Calculated properties

The reaction O-H* + Ru(chd)(CO)3 → O-Ru(CO)3(chd·H)* (Ru(chd)(CO)3 = tricarbonyl(1,3-cyclohexadiene)ruthenium) at a full inhibitor layer of (dimethylamino)trimethylsilane (bound by SiMe3(NMe2) + H* → SiC3H9* + C2H7N; 2.8 per nm²), less one molecule per cell, on amorphous SiO2 with 4.1 OH/nm² (1.45 nm² supercell) was studied in r²SCAN+rVV10 (remark: not checked against measurements; one patch of a glass that a learned potential made; the slab has a lower form), where its transition-state energy relative to the separated reactants equals 1.20 eV, its activation energy from the adsorbed state equals 1.89 eV, its transition-state energy difference between the inhibited and uninhibited surfaces (inhibited − uninhibited, each at its best site) equals 1.29 eV and its reaction energy with the products still adsorbed, referenced to the separated reactants equals -0.09 eV.